{"formula": "tetragonal PdNi3Ge2", "sg": "P4mm", "xc": "PET-OMat-S (machine-learned potential)", "elastic stiffness constant C44 [GPa]": 20.32, "Poisson's ratio (Hill)": 0.407, "aggregate compressional wave velocity V_P [km/s]": 4.785, "shear sound speed (polycrystalline) [km/s]": 1.898, "Θ_D (elastic) [K]": 271.0}
{"formula": "AgHg2BSe4", "sg": "I-4", "case": "+1.6% biaxial strain in the (001) plane, other dimensions held", "xc": "MACE-MPA-0 (machine-learned potential)", "lowest optical phonon frequency at Γ (imaginary shown as negative) [cm^-1]": 25.14}
{"formula": "monoclinic Mg2PtAuGa", "sg": "C2/c", "xc": "r2SCAN+rVV10", "remark": "doubtful: it includes the strain energy of another functional's geometry", "formation energy referenced to the Immm phases of Mg2Pt2Ga and Mg2Au2Ga [meV per atom]": -6.878}
{"formula": "trigonal Ir3P3I5Cl", "sg": "P31m", "xc": "MACE-MPA-0+D3(BJ) (machine-learned potential)", "formation enthalpy [eV/atom]": -0.50}
{"formula": "monoclinic Te5Se3O16", "sg": "Pm", "xc": "r2SCAN+D4", "remark": "doubtful", "hole effective mass m_h* harmonically averaged over directions [m_e]": 1.212}
{"formula": "orthorhombic Hf3TiCN3", "sg": "Pmm2", "case": "using the Hf3ZrCN3 cell parameters", "xc": "HISS", "remark": "doubtful: the k-mesh, or the interpolation on it, may be too coarse", "DOS within ~0.2 eV of E_F [states/eV per atom]": 0.267}
{"formula": "KNaZnO2", "sg": "C2/c", "xc": "DD-r2SCANH", "calculated energy gap [eV]": 5.05}
{"formula": "monoclinic ZrSn2Se6", "sg": "C2/m", "xc": "HSE06+D3(BJ)", "calculated E_g (direct) [eV]": 1.021}
{"formula": "orthorhombic La2Pt4ZnAg3", "sg": "C222", "xc": "r2SCAN+SOC", "V/N [Å3/atom]": 20.4}
{"formula": "tetragonal Cs2SeF2Cl4", "sg": "I4/mmm", "xc": "LDA", "V/N [Å3/atom]": 25.2}
{"formula": "trigonal GaB3As3Sb", "sg": "P3m1", "xc": "SevenNet-0+D3(BJ) (machine-learned potential)", "bulk modulus [GPa]": 107}
{"formula": "cubic RuNi3Si8", "sg": "Pm-3m", "case": "+0.8% equibiaxial strain in (001)", "xc": "GGA-PBEsol", "ρ(300 K) [μΩ-cm]": 12.9}
{"formula": "TiTa2Ir", "sg": "P42/mmc", "xc": "LDA", "formation enthalpy [eV/atom]": -0.54}
{"formula": "trigonal Cd2BeSSe2", "sg": "P3m1", "xc": "HSE", "V/N [Å3/atom]": 23.7}
{"formula": "Ca3SiO5", "sg": "P-43m", "xc": "GGA-PBEsol", "remark": "doubtful", "hole effective mass m_h* harmonically averaged over directions [m_e]": 2.268}
{"formula": "HgBe4S5", "sg": "I-4m2", "case": "-3% uniaxial strain along [110]", "xc": "GAM", "mean clamped-ion dielectric constant": 5.706, "mean long-wavelength refractive index": 2.389}
{"formula": "monoclinic Ba2YTaO6", "sg": "C2/m", "xc": "GGA-PBEsol", "remark": "without LO-TO splitting", "highest Γ-point phonon frequency [cm^-1]": 804}
{"formula": "orthorhombic ordered In0.5Ga0.5", "sg": "Cmcm", "case": "using the InAl cell parameters", "xc": "GAM", "DOS within ~0.2 eV of E_F [states/eV per atom]": 0.383, "mean Fermi speed [10⁵ m/s]": 12.38}
{"formula": "tetragonal RbNaTe", "sg": "P4/nmm", "xc": "SevenNet-0 (machine-learned potential)", "remark": "doubtful: it relaxed to a cell whose proportions differ from the given one's by over 8%; without LO-TO splitting", "highest Γ-point phonon frequency [cm^-1]": 143}
{"formula": "monoclinic InGaSTe", "sg": "Pm", "case": "-2% equibiaxial strain in (001)", "xc": "AM05", "calculated energy gap [eV]": 0.56}
{"formula": "tetragonal Ca2La2Ir", "sg": "P4/mmm", "xc": "r²SCAN", "V/N [Å3/atom]": 37.1}
{"formula": "tetragonal W4Ru", "sg": "I4/mmm", "xc": "r²SCAN", "formation enthalpy [eV/atom]": 0.18}
{"formula": "orthorhombic Mo3Cu", "sg": "Cmmm", "xc": "MACE-MPA-0 (machine-learned potential)", "formation enthalpy [eV/atom]": 0.15}
{"formula": "hexagonal VNi5", "sg": "P-62m", "xc": "GGA-PBEsol", "elastic stiffness constant C33 [GPa]": 432.1, "elastic stiffness constant C44 [GPa]": 74.29, "Poisson's ratio (Hill)": 0.332, "aggregate compressional wave velocity V_P [km/s]": 6.341, "shear sound speed (polycrystalline) [km/s]": 3.178, "Θ_D (elastic) [K]": 482.9}